DFT results

- Ba2YWO6 (R-3m, no. 166): r2SCAN+U total magnetic moment per atom 0.0 μB/atom
- RbCuTiTe2Se (P21/m, no. 11): r2SCAN+rVV10 total magnetic moment per atom 0.0 μB/atom